Computed values

When a Pd substitutional on Al in Al<sub>8</sub>SbAs<sub>7</sub> (space group #216) (ordered-alloy host, Wyckoff position 16e, coordinated by 3 As and 1 Sb (mean bond length 2.49 Å)) is calculated with DFT (r2SCAN), the distance from the Pd atom to its nearest neighbour, As (charge +1) is 2.44 Å, the displacement of the Pd atom from the lattice site (charge +1) is 0.20 Å, the distance from the Pd atom to its nearest neighbour, As (charge 0) is 2.45 Å, the displacement of the Pd atom from the lattice site (charge 0) is 0.19 Å, the distance from the Pd atom to its nearest neighbour, As (charge -2) is 2.45 Å and the displacement of the Pd atom from the lattice site (charge -2) is 0.29 Å.
When a Hf substitutional on Ga adjacent to a Zn substitutional on Ga in monoclinic gallium oxide (lowest-energy configuration for each charge state) is calculated with DFT (r2SCAN) (remark: its two charges lie on unlike sites or axes; one charge would lose its carrier to a band; not checked against measurements), the transition level above valence band (+1/0) is -0.02 eV, the pressure coefficient of the transition level's height above the valence band (+1/0) is 4 meV/GPa and the pressure coefficient of the transition level's depth below the conduction band (+1/0) is 41 meV/GPa.
We ran DFT (r2SCAN) on an O atom (bonded to 3 Ga; 2.81 Å from the defect) at interstitial H (charge -1; as a hydroxyl; nearest metals Ga at 2.4 Å, Zn at 2.5 Å, Zn at 2.5 Å, Ga at 2.6 Å and Ga at 2.7 Å) in amorphous ternary oxide containing gallium and zinc in a mole ratio of 5 to 1 (remark: not checked against measurements; a learned potential made the glass; metals trap two of the electrons; includes a lasting rearrangement of the glass; without the cell's charged background, about 0.2 eV higher per unit of positive charge; with the core hole its sign may differ) and found that its initial-state O 1s binding-energy shift (relative to its element's mean in the defect-free film) is 0.31 eV and its initial-state O 1s binding-energy shift (relative to the same atom without the defect) is 0.44 eV.
We ran harmonic transition-state theory on optB88-vdW//rev-vdW-DF2 on the splitting of surface-bound CH<sub>2</sub>CCH into surface-bound CHCCH and one hydrogen adatom on the molybdenum/silicon-terminated (110) face of tetragonal MoSi<sub>2</sub> (remark: the same calculation in rev-vdW-DF2 missed its lab check on barriers) and found that its log10 of the forward rate constant in s⁻¹ (200 °C) is 5.2, its log10 of the forward rate constant in s⁻¹ (300 °C) is 6.5, its log10 of the forward rate constant in s⁻¹ (400 °C) is 7.5 and its log10 of the backward rate constant in s⁻¹ (300 °C, per site at unit coverages) is 7.1.